| Crystal | Symmetry | Theory | Distance to the convex hull [meV per atom] | E_coh [eV per atom] | Density [g/cm3] | ΔE_f with SOC [eV per atom] |
|---|---|---|---|---|---|---|
| Ra(H2S)(SH)2 | Pmc21 | r2SCAN+rVV10 | 0.0 | 3.28 | 3.41 | -0.748 |